According to r²SCAN+D3(BJ), La3LuCu4O4 in No. 107 has a volume of 18.5 Å3/atom.
According to r²SCAN, Be4Se3O in No. 215 (uniaxial [110] strain of -1%) has a volume of 14.0 Å3/atom.
According to r²SCAN, LiHF in No. 12 has a volume of 8.6 Å3/atom.
According to PBEsol, Be2Mg2STe3 in No. 25 has a volume of 24.8 Å3/atom.
At the PBEsol level, Nb3V2Cr in P2/m shows a volume of 14.9 Å3/atom.
According to r²SCAN, SrTiSi2O7 in No. 63 (uniaxial [001] strain of +1.5%) has a volume of 12.6 Å3/atom.
At the rVV10 level, AuGaSSe in R3m shows a volume of 24.8 Å3/atom.
At the SevenNet-0 (machine-learned potential) level, Ta5Pt in C2/m (-0.75% biaxial strain in the (100) plane) shows a volume of 17.8 Å3/atom.